Simulation summary

Crystal & Space group & System & Theory & Remark & Result & measured \\
\hline
O₇Pb₃Ti₂ & I4/mmm, tetragonal & atoms: as cut, against: Si & G0W0@r²SCAN & - & calculated Eg^QP (G₀W₀) 2.83 eV & - \\
BeC₂Y₂ & I4/mmm, tetragonal & - & r²SCAN+rVV10 & - & ΔEf -0.4 eV per atom & - \\
Zn2SiS4 & I-42m & - & a fit to the RPA's screening (on r²SCAN's bands) & - & range-separation parameter μ 1.27 Å⁻¹ & - \\
Co₆Ni₅ & P1̄, triclinic & - & r2SCAN meta-GGA & - & shear modulus 96 GPa; Young modulus 252 GPa & - \\
BaSnO3 & C2/c & - & r2SCAN meta-GGA & - & εs 10 & BaSnO3 (perovskite, Pm-3m): static permittivity = 20 (ceramic) \\
Y3As2Te & P-3m1 & - & r²SCAN+rVV10 & - & total magnetic moment per atom 0.0 μB per atom & - \\
Mo₂O₁₁V₂ & C2/c, monoclinic & - & r²SCAN+U & - & shear modulus 7 GPa; Young modulus 18 GPa & - \\
In₂Mg₃Se₆ & Cc, monoclinic & - & HSE06 hybrid DFT & - & calculated minimum direct energy gap 2.39 eV & - \\
AuP₃Pr₂ (110) & Pnma, orthorhombic & - & r2SCAN meta-GGA & - & surface formation energy 0.9 J/m² & - \\
LaBiOS2 & P4/nmm & - & r²SCAN+D4 & - & total magnetic moment per atom 0.0 μB per atom & - \\
As₄BeMgSn₂ & I4̄, tetragonal & - & r²SCAN+rVV10 & - & Wulff shape elongation 1.09; flatness of the Wulff construction 1; percentage of total facet area from the dominant form in the equilibrium morphology 34 %; Wulff-shape surface energy Σγ_hkl A_hkl/ΣA_hkl 0.87 J/m²; 5 nm particle formation energy -0.137 eV per atom; Wulff shape sphericity Ψ 0.96 & - \\
Ba₂In₃Pt & Cm, monoclinic & - & r2SCAN meta-GGA & - & bulk modulus B0 38 GPa & - \\
Bi₈Br₄OsS₁₆Sb₃ & C2/m, monoclinic & - & r²SCAN+rVV10 & - & bulk modulus B0 46 GPa & - \\
Cu₂ZnSiS₄ (CZSiS) & Pmn2₁, orthorhombic & - & r2SCAN meta-GGA & - & calculated minimum direct energy gap 1.79 eV & smallest direct gap = 3.32 eV (wurtz-stannite, 300 K) \\
AsMo₄O₄₈P₇Zr₈ & P1, triclinic & - & HSE06 hybrid DFT & - & calculated bandgap energy 4.8 eV & - \\
CoAl4 & Cmmm & interstitial Si & r2SCAN meta-GGA & with one Al atom pushed out of its site & ΔV_rel(Si_i) 4.7 Å3 & - \\
Be₈Cd₇O₁₆Sn & I4̄, tetragonal & - & a learned potential, harmonic, on a structure that the potential relaxed and DFT didn't & - & frequency of the softest zone-centre optic mode with a machine-learning interatomic potential (negative when imaginary) 42 1/cm; ML-potential frequency of the top Gamma-point phonon excluding the LO shift 787 1/cm; minimum phonon frequency over cell-doubling q-points with a machine-learned interatomic potential (negative values denote imaginary frequencies) -26 1/cm; wavenumber of the largest imaginary mode from a machine-learned force field (written as negative, 0 if absent) -26 1/cm; upper limit of the phonon spectrum predicted by an ML potential 842 1/cm & - \\
2H-BaNiO3 & P63/mmc & - & r²SCAN+U+rVV10 & - & calculated density 6.23 g/cm³; ΔE vs. competing phases -72 meV atom⁻¹ & - \\
Ge₁₁N₁₆Si & Pm, monoclinic & - & r²SCANh & - & calculated bandgap energy 3.8 eV & - \\
Mo₃NbO₃₆Sc₁₇ & P1, triclinic & - & r2SCAN meta-GGA & - & bulk modulus B0 178 GPa & - \\
SeTaTi & P4/nmm, tetragonal & - & r²SCAN+rVV10 & - & calculated bandgap energy 0.0 eV & - \\
Mn3Pd5Sn2 & R-3m & (0001) surface & r2SCAN meta-GGA & - & surface formation energy 1.3 J/m² & - \\
Sc4Ge3 & I-43d & - & r²SCAN+rVV10 & - & total magnetic moment per atom 0.0 μB per atom & - \\
CuMg₂Nb₂O₈ & C2/c, monoclinic & - & HSE06 hybrid DFT & - & calculated minimum direct energy gap 3.89 eV & - \\
Mg4Mn5Te3O18 & P-1 & - & r²SCAN+U & - & ΔEf -2.1 eV per atom & - \\
C₂Nb₂Ti & C2/c, monoclinic & isolated N solute atom & DFT (PBEsol) & - & C-site substitutional solution enthalpy of N -2.98 eV; ΔH_sol(N on C site) at saturation 0.58 eV; volume change per N atom substituting for C -2.2 Å3 & - \\
AuBa & Pnma, orthorhombic & - & r2SCAN meta-GGA & - & calculated density 8.29 g/cm³; ΔE vs. competing phases -32 meV atom⁻¹; atomisation energy per atom 3.51 eV per atom; N(EF) 0.63 per eV per atom & - \\
HfS3 & P21/m & - & r²SCAN+D4 & - & ΔEf -1.4 eV per atom & - \\
Tl₂CO₃ (thallous carbonate) & C2/m, monoclinic & - & r²SCAN+rVV10 & - & cell volume per atom 17 A^3/atom & - \\
SSb₂Te₂ & R3̄m, rhombohedral & - & the study of doping limits (r²SCAN+rVV10, against HSE06's band edges) & - & n-type pinning energy below the CBM 0.04 eV; p-type doping limit relative to the valence band maximum -0.36 eV & - \\
Heusler AlMnPd₂ & Fm3̄m, cubic & - & r2SCAN meta-GGA & - & calculated bandgap energy 0.0 eV & - \\
Ni4GeSi3 & P21/m & interstitial Be & r2SCAN meta-GGA & - & interstitial beryllium binding energy -0.79 eV; ΔV_rel(Be_i) 8.1 Å3; ΔM_tot of the cell on adding one Be atom 0.00 Bohr magnetons & - \\